Simulation summary

Crystal  Symmetry  System  Method  Remark  Result
HfTi2Al2  P4/mbm  (100) surface, 14.7 Å film  HSE06 hybrid DFT  -  theoretical band gap Eg 0.00 eV
trigonal Zn3AuNiRhZr3  P3, no. 143  neutral Au-on-Zn antisite (Au(Zn)), relative to the pure elements, supercell of 27 atoms  HSE06 hybrid DFT  doubtful: it includes the strain energy of another functional's geometry  formation energy E_f 0.02 eV
monoclinic Zn5SSe2Te2  Cm, no. 8  neutral Zn vacancy (V(Zn)) (next to 1 S and 3 Se), supercell of 30 atoms  MS1  -  theoretical largest Eg near the Fermi energy 1.611 eV; theoretical energy gap between occupied and unoccupied states 0.000 eV
rhombohedral HgCd4Mg2Se7  R3m, no. 160  -  DFT-LDA  -  theoretical energy gap between occupied and unoccupied states 0.160 eV
monoclinic Fe8MoHf3  Cm, no. 8  neutral Hf vacancy (V(Hf)) (next to 12 Fe, 1 Hf and 3 Mo), relative to the pure elements, supercell of 36 atoms  SevenNet-l3i5 (machine-learned potential)  -  formation energy E_f 3.69 eV
orthorhombic CoZnAg4Ba4O4Se4  Cmmm, no. 65  -  r2SCAN meta-GGA  doubtful: the cell and its end members may not have kept one structure  ΔH_mix relative to Ba2Ag2CoO2Se2 (I4/mmm) and Ba2Ag2ZnO2Se2 (I4/mmm) -4.662 meV/atom
monoclinic ScSb5Se3Te6  Cm, no. 8  2D sheet, 1L  HSE06+D3  -  theoretical minimum direct energy gap 1.454 eV
triclinic Zn2CuP2O8  P-1, no. 2  -  HSE06 hybrid DFT  -  ΔEf -1.94 eV atom⁻¹
CrRu3Al2  Cmmm  -  r2SCAN meta-GGA  -  electronic density of states near the Fermi level (within about 0.4 eV) 0.631 states/eV per atom; spin polarization near EF 45.83 %; largest local magnetic moment (spin contribution) 1.723 Bohr magnetons
tetragonal InBa2O4  I4/mmm, no. 139  -  DFT (PBEsol)  -  electronic density of states near the Fermi level (within about 0.2 eV) 1.107 states/eV per atom
cubic FeLiCs2Cl6  Fm-3m, no. 225  (110) face, film 7.1 angstroms in thickness  HSE06 hybrid DFT  not the ground state  average nearest-neighbour interatomic distance 2.557 Å; separation of the film's two opposite outermost atomic planes 6.867 Å; smallest interatomic separation 2.248 Å
monoclinic lutetium pyrosilicate  C2/m, no. 12  Se at the O position (Se(O)) (site 3 of 3), 1 of 28 replaced  optB86b-vdW  doubtful: it includes the strain energy of another functional's geometry  ΔE_sub 5.30 eV
orthorhombic Sn2Se3Te  Pmn2_1, no. 31  -  HSE06+D3(BJ)  -  theoretical band gap Eg 0.19 eV
Cd3Zn2Se2Te3  R3m  -  MACE-MPA-0 (machine-learned potential)  -  softest optical mode frequency at q = 0 (negative if unstable) 22.51 1/cm
monoclinic SnPtNiLa2  Pm, no. 6  -  PBEsol+DMFT  -  largest persistent d-electron local moment in the paramagnet 0.076 Bohr magnetons; largest instantaneous d-electron local moment 1.002 Bohr magnetons; QP mass enhancement 1.128
tetragonal GaRu4Ti5  P4/mmm, no. 123  -  DFT (PBEsol)  -  softest optical mode frequency at q = 0 (negative if unstable) 72.96 1/cm